Simulation summary

At the LDA level, Ge1 Ir1 Pd1 Si1 (space group Pm) (biaxial ε_∥ = -1.2%, (100) plane) shows a D(E) averaged from about 0.2 eV below to about 0.2 eV above E_F of 0.212 states/eV per atom, a strain energy of 4.268 meV atom⁻¹ and an average in-plane stress (tensile positive) of -3.785 GPa. According to GGA-PBEsol, Eu1 Ge2 Zn2 (space group P4/nmm) (biaxial ε_∥ = +4.5%, (110) plane) has an atomic volume of 20.0 Å3/atom. At the PET-MAD-S 1.6 (machine-learned potential) level, Pt3 Sb1 Sn1 Zn3 (space group Pmm2) (biaxial ε_∥ = -0.75%, (100) plane) (remark: doubtful: it relaxed to a cell whose proportions differ from the given one's by over 8%) shows a strain energy of 0.819 meV atom⁻¹ and an average in-plane stress (tensile positive) of -0.969 GPa. At the r²SCAN level, Al1 Fe1 O4 Sr1 (space group C2) shows a largest atomic spin magnetic moment of 3.890 μ_B.